Simulation summary

| crystal | system | functional | result |
|---|---|---|---|
| gaseous BCl3(OMe2)⁺ | doublet, cation of: trichloro(dimethyl ether)boron | ωB97X-D3(BJ) | shortest B-Cl distance (center to ligand) 1.751 Å; longest B-Cl distance (center to ligand) 1.867 Å; B-O distance 1.512 Å; smallest Cl-B-Cl angle 85 degrees; largest Cl-B-Cl angle 118 degrees; smallest Cl-B-O angle 109 degrees |
| gaseous BCl2(Me-amd)⁻ | doublet, anion of: dichloro(N,N'-dimethylacetamidinato)borane | ωB97X-D3(BJ) | shortest B-Cl distance (center to ligand) 1.882 Å; longest B-Cl distance (center to ligand) 1.912 Å; B-N distance (center to ligand) 1.523 Å; Cl-B-Cl angle 107 degrees; smallest Cl-B-N angle 114 degrees; largest Cl-B-N angle 117 degrees |
| gaseous BCl2(OiPr) | - | PBE0-D3(BJ) | shortest B-Cl distance (centre to ligand) 1.755 Å; longest B-Cl distance (centre to ligand) 1.765 Å; B-O distance (centre to ligand) 1.329 Å; intrinsic atomic orbital charge on the central B 0.34 e; Bader charge on the central B 2.18 e |